Relaxed structures from a DFT study of these cases:
- the reaction In(tfac)* + F* + Htfac(g) → In(tfac)2* + HF(g) (tfac = trifluoroacetylacetonate) at a top In atom (originally bonded to 6 F) on InF3(01-12)
- the reaction In(tfac)2* + F* → In vacancy + InF(tfac)2(g) (tfac = trifluoroacetylacetonate) at a top In atom (originally bonded to 6 F) on InF3(01-12)
- the reaction In* + 3 F* → In vacancy + InF3(g) at a top In atom (originally bonded to 6 F) on InF3(01-12)
- the reaction In* + 3 F* + 2 Htfac(g) → In vacancy + InF(tfac)2(g) + 2 HF(g) (tfac = trifluoroacetylacetonate) at a top In atom (originally bonded to 6 F) on InF3(01-12)
- the vacancy left by removing a top In atom (originally bonded to 6 F) and 3 F on InF3(01-12)
- the etch reaction InF3(s) + 2 Htfac(g) → InF(tfac)2(g) + 2 HF(g) (tfac = trifluoroacetylacetonate) of bulk InF3 (R-3c)
- a top In atom (originally bonded to 6 F) carrying 1 tfac (the surface has 1 F fewer; tfac = trifluoroacetylacetonate) on InF3(01-12)
- a top In atom (originally bonded to 6 F) carrying 2 tfac (the surface has 2 F fewer; tfac = trifluoroacetylacetonate) on InF3(01-12)

They can include metastable forms and reference structures, such as a clean host or a free molecule. Learned potentials proposed many of the starting structures, and made any amorphous part.

A slab (C10F76H8In24O4), relaxed in r2SCAN+rVV10 with the first 24 atoms held:
122
Lattice="11.4597 0 0 5.7299 10.2496 0 0 0 30" pbc="T T F"
F 4.925 1.24 6.003
F 10.655 1.24 6.003
F 7.801 6.435 6
F 13.531 6.436 6
F 10.554 8.828 6.565
F 16.284 8.828 6.565
F 7.689 9.105 6.56
F 13.419 9.105 6.56
F 5.389 3.709 6.727
F 11.118 3.709 6.727
F 2.524 3.971 6.723
F 8.254 3.971 6.723
In 0.406 0.037 7.272
In 6.136 0.037 7.272
F 1.966 1.437 7.312
F 7.696 1.437 7.312
In 3.796 2.465 7.317
In 9.526 2.465 7.317
In 6.662 5.218 7.319
In 12.392 5.218 7.319
F 4.825 6.239 7.313
F 10.555 6.239 7.314
In 9 7.645 7.278
In 14.73 7.645 7.277
F 4.711 0.98 8.475
F 10.443 0.98 8.476
F 7.575 6.704 8.469
F 13.282 6.728 8.462
F 9.619 8.346 9.147
F 15.373 8.385 9.113
F 6.767 9.578 9.134
F 12.49 9.571 9.113
F 3.706 3.342 9.194
F 9.5 3.351 9.196
F 6.617 4.3 9.178
F 12.342 4.325 9.205
F 5.846 6.775 10.488
F 3.002 0.867 10.581
F 8.756 0.853 10.637
F 5.963 1.757 10.648
F 14.532 5.898 10.606
F 11.562 6.722 10.587
F 11.694 1.747 10.68
F 8.796 5.909 10.656
In 4.1 2.549 11.086
In 9.837 2.562 11.101
In 6.932 5.108 11.085
In 12.703 5.083 11.129
In 9.796 7.65 11.122
In 15.522 7.654 11.068
In 6.949 10.241 11.115
In 12.664 10.234 11.083
F 13.635 8.433 11.396
F 8.035 3.429 11.582
F 5.087 4.297 11.556
F 7.99 8.534 11.626
F 16.628 9.331 11.606
F 10.86 9.36 11.594
F 2.311 3.398 11.7
F 10.905 4.224 11.72
F 7.054 0.661 13.048
F 4.325 1.736 12.995
F 10.101 1.779 13.036
F 7.165 6.005 12.959
F 4.459 6.874 12.963
F 1.453 0.694 13.103
F 13.084 5.799 13.052
F 10.085 6.951 13.058
F 6.416 3.478 13.643
F 14.757 9.155 13.608
F 12.151 3.336 14.12
F 9.011 4.156 14.173
F 9.173 9.201 14.275
F 3.689 4.133 14.491
F 12.049 8.522 14.702
In 4.976 2.544 14.796
In 7.224 5.042 14.792
In 15.815 7.812 14.805
F 5.902 9.188 14.814
In 10.35 2.722 14.862
In 13.244 4.94 14.95
In 13.379 10.084 14.863
In 1.874 0.128 15.026
In 10.222 7.547 15.042
F 11.338 5.795 15.287
F 8.809 1.435 15.415
F 3.3 1.549 15.545
F 5.768 6.441 15.457
F 14.33 6.598 15.529
F 6.046 0.952 15.607
F 8.502 6.458 15.587
F 6.152 3.787 16.104
F 14.735 9.085 16.148
O 11.884 1.523 16.154
O 8.145 9.116 16.63
O 9.693 3.6 16.658
F 13.175 4.03 16.709
O 10.587 7.932 17.089
C 12.022 1.799 17.416
H 2.593 1.024 17.532
H 5.715 9.275 17.472
H 5.859 7.522 17.686
C 7.72 8.504 17.654
C 9.969 3.166 17.813
C 6.264 8.492 17.993
C 1.823 1.469 18.146
C 9.957 7.616 18.145
C 11.024 2.376 18.215
H 2.205 2.415 18.535
C 8.629 7.815 18.477
F 8.44 4.809 18.591
F 11.302 5.742 18.649
F 7.935 2.724 18.887
C 8.95 3.605 18.875
H 1.605 0.823 18.999
H 6.105 8.573 19.069
C 10.865 6.904 19.162
H 11.196 2.323 19.281
H 8.266 7.384 19.397
F 11.935 7.659 19.436
F 9.464 3.653 20.11
F 10.248 6.631 20.322

A slab (C10F76H8In24O4), relaxed in r2SCAN+rVV10 with the first 24 atoms held:
122
Lattice="11.4597 0 0 5.7299 10.2496 0 0 0 30" pbc="T T F"
F 4.925 1.24 6.003
F 10.655 1.24 6.003
F 7.801 6.435 6
F 13.531 6.436 6
F 10.554 8.828 6.565
F 16.284 8.828 6.565
F 7.689 9.105 6.56
F 13.419 9.105 6.56
F 5.389 3.709 6.727
F 11.118 3.709 6.727
F 2.524 3.971 6.723
F 8.254 3.971 6.723
In 0.406 0.037 7.272
In 6.136 0.037 7.272
F 1.966 1.437 7.312
F 7.696 1.437 7.312
In 3.796 2.465 7.317
In 9.526 2.465 7.317
In 6.662 5.218 7.319
In 12.392 5.218 7.319
F 4.825 6.239 7.313
F 10.555 6.239 7.314
In 9 7.645 7.278
In 14.73 7.645 7.277
F 4.695 0.959 8.463
F 10.443 0.978 8.476
F 7.572 6.702 8.471
F 13.304 6.704 8.473
F 15.382 8.386 9.107
F 6.769 9.571 9.129
F 12.487 9.575 9.117
F 3.7 3.307 9.217
F 9.492 3.343 9.204
F 6.648 4.284 9.166
F 12.327 4.295 9.182
F 9.611 8.337 9.156
F 11.549 6.73 10.508
F 5.858 6.783 10.505
F 3.011 0.87 10.628
F 8.748 0.861 10.646
F 8.83 5.891 10.64
F 14.554 5.89 10.611
F 5.919 1.74 10.658
F 11.685 1.732 10.684
In 9.836 2.562 11.112
In 6.963 5.109 11.059
In 12.692 5.109 11.067
In 9.804 7.638 11.139
In 15.527 7.66 11.063
In 6.954 10.23 11.106
In 12.652 10.238 11.09
In 4.083 2.575 11.155
F 13.636 8.436 11.371
F 5.13 4.306 11.514
F 8.043 3.432 11.628
F 7.983 8.503 11.597
F 10.869 9.329 11.641
F 16.624 9.339 11.617
F 2.255 3.417 11.685
F 10.921 4.22 11.719
F 7.205 5.981 12.946
F 7.031 0.717 13.026
F 13.008 5.904 12.974
F 10.191 6.821 13.038
F 4.41 6.969 12.996
F 1.447 0.633 13.11
F 4.252 1.804 13.072
F 10.133 1.79 13.054
F 14.62 9.209 13.649
F 6.334 3.444 13.773
F 3.779 4.345 13.853
F 12.174 3.348 14.202
F 8.984 8.865 14.217
F 8.953 4.066 14.294
In 13.439 4.908 14.74
F 11.904 8.636 14.723
In 7.141 5.056 14.792
In 15.711 7.902 14.839
In 4.69 2.748 14.921
In 10.364 2.671 14.901
F 5.675 9.404 14.919
In 13.245 10.204 14.888
In 10.259 7.39 15.03
In 7.588 10.208 14.999
F 11.598 5.753 15.379
F 5.844 6.666 15.372
F 3.455 1.137 15.483
F 8.919 1.341 15.513
F 6.078 1.252 15.618
F 8.57 6.296 15.641
F 14.43 6.48 15.608
F 2.933 3.603 16.073
O 12.048 1.544 16.18
F 5.889 4.052 16.154
F 14.476 9.026 16.173
O 8.051 8.956 16.627
O 9.859 3.552 16.748
O 10.552 7.869 17.067
C 12.261 1.807 17.427
H 2.77 0.874 17.461
H 5.704 9.241 17.639
H 5.801 7.478 17.743
C 7.685 8.41 17.704
C 10.237 3.198 17.898
C 2.074 1.398 18.101
C 6.244 8.414 18.102
C 9.963 7.602 18.158
C 11.351 2.471 18.265
H 2.56 2.313 18.449
C 8.642 7.784 18.528
F 8.684 4.802 18.718
F 11.439 5.841 18.721
H 1.85 0.798 18.985
C 9.269 3.638 19.01
F 8.301 2.712 19.12
C 10.935 7.002 19.187
H 6.118 8.437 19.184
H 11.588 2.456 19.319
F 11.965 7.834 19.389
H 8.328 7.405 19.488
F 9.86 3.753 20.206
F 10.371 6.75 20.376

A slab (C10F76H8In24O4), relaxed in r2SCAN+rVV10 with the first 24 atoms held:
122
Lattice="11.4597 0 0 5.7299 10.2496 0 0 0 30" pbc="T T F"
F 4.925 1.24 6.003
F 10.655 1.24 6.003
F 7.801 6.435 6
F 13.531 6.436 6
F 10.554 8.828 6.565
F 16.284 8.828 6.565
F 7.689 9.105 6.56
F 13.419 9.105 6.56
F 5.389 3.709 6.727
F 11.118 3.709 6.727
F 2.524 3.971 6.723
F 8.254 3.971 6.723
In 0.406 0.037 7.272
In 6.136 0.037 7.272
F 1.966 1.437 7.312
F 7.696 1.437 7.312
In 3.796 2.465 7.317
In 9.526 2.465 7.317
In 6.662 5.218 7.319
In 12.392 5.218 7.319
F 4.825 6.239 7.313
F 10.555 6.239 7.314
In 9 7.645 7.278
In 14.73 7.645 7.277
F 4.697 0.96 8.462
F 10.44 0.977 8.475
F 7.567 6.709 8.47
F 13.31 6.695 8.475
F 9.612 8.351 9.147
F 15.379 8.366 9.12
F 6.771 9.575 9.13
F 12.481 9.563 9.114
F 3.7 3.309 9.217
F 9.492 3.346 9.202
F 6.649 4.289 9.168
F 12.326 4.294 9.183
F 11.548 6.73 10.5
F 5.857 6.787 10.529
F 3.015 0.872 10.616
F 8.741 0.862 10.629
F 8.826 5.893 10.627
F 14.548 5.896 10.641
F 5.914 1.742 10.652
F 11.686 1.737 10.677
In 9.834 2.556 11.106
In 6.963 5.108 11.065
In 12.686 5.107 11.069
In 9.801 7.64 11.118
In 15.526 7.665 11.093
In 6.957 10.237 11.106
In 12.647 10.238 11.08
In 4.079 2.576 11.157
F 13.631 8.441 11.379
F 5.129 4.304 11.514
F 8.046 3.432 11.631
F 7.989 8.51 11.599
F 10.866 9.326 11.641
F 16.625 9.352 11.612
F 2.249 3.415 11.687
F 10.916 4.216 11.718
F 7.046 0.745 13.004
F 10.138 1.776 13.045
F 12.975 5.899 12.987
F 7.216 5.976 12.951
F 10.177 6.799 13.009
F 4.403 6.981 13.033
F 1.495 0.666 13.094
F 4.261 1.792 13.071
F 14.626 9.205 13.655
F 6.324 3.453 13.776
F 3.766 4.326 13.837
F 12.15 3.374 14.235
F 8.938 4.039 14.31
F 8.928 8.828 14.257
F 11.89 8.636 14.592
In 13.451 4.915 14.743
In 7.136 5.063 14.801
F 5.656 9.455 14.766
In 10.35 2.639 14.897
In 4.683 2.739 14.918
In 15.726 7.927 14.888
In 13.225 10.199 14.855
In 10.279 7.377 14.983
In 7.567 10.205 14.992
F 11.642 5.795 15.449
F 5.883 6.701 15.379
F 3.442 1.116 15.488
F 8.908 1.318 15.52
F 6.066 1.243 15.608
F 8.609 6.272 15.632
F 14.477 6.456 15.626
F 2.933 3.591 16.07
O 12.046 1.514 16.177
F 5.875 4.053 16.152
F 14.383 9.005 16.162
O 7.76 8.938 16.677
O 9.887 3.535 16.752
O 10.432 8.085 16.951
C 12.259 1.75 17.427
H 2.734 0.741 17.483
F 5.294 8.642 17.481
C 7.642 8.278 17.734
C 10.256 3.168 17.901
C 2.072 1.337 18.096
C 10.002 7.625 18.056
C 11.351 2.414 18.269
C 6.218 8.12 18.307
H 2.601 2.258 18.356
H 11.396 6.083 18.422
F 5.907 6.841 18.526
C 8.661 7.694 18.471
F 8.596 4.693 18.659
C 11.019 6.972 18.938
H 1.848 0.814 19.027
C 9.318 3.637 19.029
H 11.872 7.644 19.051
H 11.574 2.371 19.326
F 8.473 2.643 19.344
H 8.391 7.208 19.398
F 6.106 8.776 19.482
H 10.625 6.69 19.912
F 9.99 3.966 20.149

A slab (C10F76H8In24O4), relaxed in r2SCAN+rVV10 with the first 24 atoms held:
122
Lattice="11.4597 0 0 5.7299 10.2496 0 0 0 30" pbc="T T F"
F 4.925 1.24 6.003
F 10.655 1.24 6.003
F 7.801 6.435 6
F 13.531 6.436 6
F 10.554 8.828 6.565
F 16.284 8.828 6.565
F 7.689 9.105 6.56
F 13.419 9.105 6.56
F 5.389 3.709 6.727
F 11.118 3.709 6.727
F 2.524 3.971 6.723
F 8.254 3.971 6.723
In 0.406 0.037 7.272
In 6.136 0.037 7.272
F 1.966 1.437 7.312
F 7.696 1.437 7.312
In 3.796 2.465 7.317
In 9.526 2.465 7.317
In 6.662 5.218 7.319
In 12.392 5.218 7.319
F 4.825 6.239 7.313
F 10.555 6.239 7.314
In 9 7.645 7.278
In 14.73 7.645 7.277
F 4.672 0.945 8.465
F 10.536 1.04 8.51
F 7.545 6.736 8.45
F 13.262 6.749 8.451
F 15.402 8.344 9.131
F 6.774 9.501 9.095
F 12.474 9.565 9.103
F 3.701 3.3 9.216
F 9.426 3.312 9.197
F 12.407 4.309 9.184
F 6.592 4.37 9.218
F 9.581 8.378 9.153
F 8.742 0.867 10.558
F 5.926 1.772 10.623
F 14.53 5.891 10.571
F 8.739 5.993 10.644
F 5.884 6.844 10.59
F 11.569 6.782 10.551
F 2.929 0.885 10.722
F 11.711 1.715 10.851
In 6.897 10.16 11.033
In 6.923 0.01 11.058
In 4.086 2.58 11.136
In 9.803 2.56 11.124
In 12.678 5.116 11.111
In 15.493 7.635 11.121
In 9.805 7.677 11.122
In 6.924 5.135 11.157
F 13.616 8.45 11.33
F 10.785 4.344 11.386
F 8.015 3.447 11.642
F 5.081 4.322 11.606
F 10.841 9.403 11.589
F 16.598 9.351 11.639
F 2.303 3.458 11.737
F 8.004 8.592 11.695
F 7.154 0.693 12.991
F 4.353 1.773 13.021
F 10.013 1.812 13.03
F 13.104 5.956 12.979
F 4.505 6.776 12.956
F 7.361 5.843 13.076
F 10.101 7.017 13.073
F 14.704 8.949 13.58
F 11.722 3.813 13.664
F 6.377 3.453 13.758
F 1.022 1.263 14.35
F 8.611 9.042 14.444
F 11.877 8.735 14.613
F 3.369 3.894 14.722
F 5.875 9.061 14.716
In 13.015 4.95 14.819
In 4.388 7.682 14.833
In 13.456 10.084 14.795
In 10.763 2.406 14.93
In 4.922 2.493 14.904
In 7.327 4.898 14.942
F 9.152 3.866 14.971
In 10.091 7.689 15.035
F 9.04 1.283 15.392
F 5.755 6.247 15.441
F 11.47 6.202 15.529
F 14.331 6.394 15.507
F 6.239 1.019 15.627
F 3.478 1.243 15.601
F 8.566 6.393 15.665
In 7.499 10.173 15.827
F 12.133 3.575 16.126
F 14.632 8.911 16.115
F 6.087 3.724 16.217
O 11.36 0.94 16.609
O 9.748 8.867 16.787
H 12.268 8.194 16.939
O 6.852 8.568 17.113
F 9.761 2.754 17.561
C 10.776 0.602 17.693
C 10.571 9.31 17.662
O 2.303 0.723 17.812
C 11.863 8.587 17.871
C 6.048 8.603 18.082
F 8.487 1.098 18.157
C 9.734 1.596 18.237
H 5.543 6.553 18.255
H 12.608 9.21 18.359
C 16.682 9.703 18.43
C 4.548 0.165 18.47
C 3.361 0.892 18.461
H 11.665 7.721 18.512
F 3.396 3.241 18.569
C 5.954 7.344 18.89
H 5.317 0.487 19.156
H 6.96 7.026 19.171
H 16.079 9.605 19.322
C 3.292 2.148 19.352
F 9.966 1.876 19.527
H 5.333 7.451 19.776
F 2.122 2.218 19.995
F 4.269 2.218 20.27

A slab (C10F76H8In24O4), relaxed in r2SCAN+rVV10 with the first 24 atoms held:
122
Lattice="11.4597 0 0 5.7299 10.2496 0 0 0 30" pbc="T T F"
F 4.925 1.24 6.003
F 10.655 1.24 6.003
F 7.801 6.435 6
F 13.531 6.436 6
F 10.554 8.828 6.565
F 16.284 8.828 6.565
F 7.689 9.105 6.56
F 13.419 9.105 6.56
F 5.389 3.709 6.727
F 11.118 3.709 6.727
F 2.524 3.971 6.723
F 8.254 3.971 6.723
In 0.406 0.037 7.272
In 6.136 0.037 7.272
F 1.966 1.437 7.312
F 7.696 1.437 7.312
In 3.796 2.465 7.317
In 9.526 2.465 7.317
In 6.662 5.218 7.319
In 12.392 5.218 7.319
F 4.825 6.239 7.313
F 10.555 6.239 7.314
In 9 7.645 7.278
In 14.73 7.645 7.277
F 4.71 0.98 8.476
F 10.451 0.991 8.479
F 7.578 6.705 8.468
F 13.284 6.726 8.462
F 9.626 8.349 9.142
F 15.367 8.402 9.103
F 6.765 9.598 9.148
F 12.487 9.562 9.11
F 3.703 3.349 9.187
F 9.499 3.354 9.197
F 6.627 4.304 9.181
F 12.334 4.319 9.205
F 5.844 6.771 10.472
F 3.001 0.86 10.587
F 8.756 0.851 10.623
F 5.978 1.759 10.626
F 14.522 5.895 10.602
F 11.563 6.705 10.589
F 11.692 1.74 10.712
F 8.799 5.907 10.662
In 15.519 7.653 11.045
In 4.109 2.544 11.067
In 9.833 2.557 11.098
In 6.93 5.111 11.095
In 12.702 5.063 11.133
In 9.804 7.648 11.112
In 6.954 10.237 11.149
In 12.666 10.233 11.078
F 13.637 8.434 11.404
F 5.082 4.298 11.536
F 8.047 3.441 11.6
F 8.007 8.532 11.637
F 16.625 9.324 11.599
F 10.864 9.359 11.593
F 2.316 3.379 11.694
F 10.91 4.202 11.752
F 4.446 6.877 12.934
F 7.06 0.67 13.035
F 4.356 1.728 12.963
F 7.16 6.023 12.961
F 10.046 1.79 13.051
F 13.046 5.751 13.062
F 10.096 6.988 13.063
F 1.422 0.645 13.157
F 6.414 3.518 13.631
F 14.788 9.223 13.601
F 12.184 3.261 14.241
F 8.997 4.202 14.307
F 3.739 4.234 14.42
F 9.118 9.184 14.51
In 4.949 2.585 14.76
In 7.169 5.086 14.813
In 4.377 7.828 14.763
F 12.059 8.55 14.806
F 6.153 8.904 14.798
In 10.317 2.716 14.875
In 13.377 10.135 14.866
In 13.281 4.928 14.972
In 1.826 0.171 15.127
In 10.236 7.498 15.06
F 11.38 5.805 15.31
F 3.147 1.766 15.412
F 14.269 6.693 15.444
F 5.944 0.935 15.536
F 8.63 1.601 15.451
F 5.649 6.36 15.487
F 8.454 6.511 15.586
O 11.436 1.145 16.072
F 6.145 3.756 16.101
F 14.84 9.182 16.073
O 10.177 3.701 16.734
F 13.299 4.075 16.753
O 10.265 8.085 17.074
H 5.91 9.027 17.123
O 8.196 9.933 17.071
C 11.023 0.85 17.274
H 2.387 2.316 17.665
F 12.755 7.658 17.744
C 10.09 3.09 17.831
C 10.758 8.958 17.834
C 5.489 9.727 17.836
F 12.967 9.82 17.815
C 3.175 0.332 17.913
C 10.397 1.767 18.12
H 15.977 9.364 18.173
C 12.229 8.76 18.254
C 10.146 10.089 18.349
C 2.67 1.622 18.464
F 8.245 4.305 18.636
H 6.147 9.767 18.705
C 9.513 3.985 18.941
H 1.764 1.43 19.047
F 10.217 5.113 19.038
H 4.978 0.433 19.056
H 10.144 1.408 19.107
H 3.398 2.104 19.112
F 12.37 8.726 19.588
F 9.509 3.389 20.142
